Simulation summary

Compound & Space group & System & Theory & Remark & Result \\
\hline
TaNbCN & P3m1 & +2.4% biaxial strain in the (0001) plane, other dimensions held & PBEsol & - & electronic DOS in a window of about ±0.2 eV centered on the Fermi energy 0.448 states/eV per atom; Fermi velocity averaged over the Fermi surface 4.459 10⁵ m/s; strain-induced change in total energy 29.07 meV per atom; ⟨σ∥⟩ (tension positive) 17.38 GPa \\
WReTe₄ & No. 187 & - & r2SCAN & - & electronic DOS in a window of about ±0.2 eV centered on the Fermi energy 0.540 states/eV per atom \\
BaSrFeBiO₆ & No. 216 & - & PBEsol & not the ground state; doubtful & electronic DOS in a window of about ±0.2 eV centered on the Fermi energy 0.117 states/eV per atom; degree of spin polarisation around EF -79.96 % \\
Mo₂Nb₂CN₃ & No. 156 & - & PW91 & - & electronic DOS in a window of about ±0.2 eV centered on the Fermi energy 0.340 states/eV per atom \\
TiMo₃ & No. 166 & - & PW91 & - & electronic DOS in a window of about ±0.2 eV centered on the Fermi energy 0.794 states/eV per atom; Fermi velocity averaged over the Fermi surface 5.384 10⁵ m/s \\
Ni6GaSn & P-6m2 & +3.6% biaxial strain in the (0001) plane, other dimensions held & PBEsol & doubtful & electronic DOS in a window of about ±0.2 eV centered on the Fermi energy 0.862 states/eV per atom \\
NbWTe₄ & No. 187 & - & rev-vdW-DF2 & - & electronic DOS in a window of about ±0.2 eV centered on the Fermi energy 0.583 states/eV per atom \\
TiNbC₂ & No. 123 & - & LDA & - & electronic DOS in a window of about ±0.2 eV centered on the Fermi energy 0.314 states/eV per atom; Fermi velocity averaged over the Fermi surface 6.303 10⁵ m/s \\